We ran DFT (PBEsol) on YIn$_3$Al$_4$O$_{12}$ (space group R3, rhombohedral) and found that its ΔH$_{mix}$ relative to InAlO$_3$ (R32) and YAlO$_3$ (R32) is -1.612 meV per atom.
When YInAl$_2$O$_6$ (space group R3, rhombohedral) is calculated with DFT (r2SCAN) (remark: doubtful: it includes the strain energy of another functional's geometry), the ΔH$_{mix}$ relative to InAlO$_3$ (R32) and YAlO$_3$ (R32) is -8.614 meV per atom.